{"formula": "In3GaS4", "sg": "R3m", "case": "bands: hse06, direction: fastest, kelvin: 300, field: 100, length: 50", "xc": "ensemble Monte Carlo (on r2SCAN's valleys corrected by HSE06)", "electron peak velocity v_peak [10⁷ cm/s]": 1.03, "electric field to reach 90% of the maximum electron drift velocity [kV/cm]": 32, "electron velocity roll-off from the peak field Ep to 2E_p [%]": 8, "electron drift velocity vd at E = 100 kV/cm [10⁷ cm/s]": 0.96, "ensemble-averaged electron energy at a field strength of 100 kV/cm [eV]": 0.254, "electron ⟨v⟩ over the first 50 nm travelled at F = 100 kV/cm [10⁷ cm/s]": 1.38}
{"formula": "NbZnSi", "sg": "Cmcm", "xc": "DFT-r2SCAN", "magnetization M [μB per atom]": 0.0}